We ran TASK on a near-interface O vacancy in a-Al2O3/β-Ga2O3(-201) (distance to interface 2 = 5.4 Å, in a-Al2O3, Al coordination number 3) (remark: one site in one model; not converged with the cell's size; a lower structure may be missing; the same calculation in HSE06 missed its lab check) and found that its defect transition energy (+2/0) measured upward from the top of the β-Ga2O3 valence band is 3.28 eV.